First-principles data

Ziman's formula (on r²SCAN's electron-phonon coupling, with PBEsol's spin-orbit correction) predicts that rhombohedral Sc₂BiSe (No. 166) has a r2SCAN phonon-limited temperature coefficient of resistivity α at 300 K with any correction for spin-orbit coupling of 0.359 % per K.
r²SCAN+rVV10 gives monoclinic Cu₂CdSnSe₂S₂ (No. 5) a rigidity modulus of 23 GPa and a Young's modulus of 62 GPa.